First-principles data

Q: What does rigid-ion Morse (force field) give for MgZnO2 (space group Cmmm) (-1.6% biaxial strain in the (001) plane) (remark: without LO-TO splitting)?
A: The highest Γ-point phonon frequency is 702 cm^-1.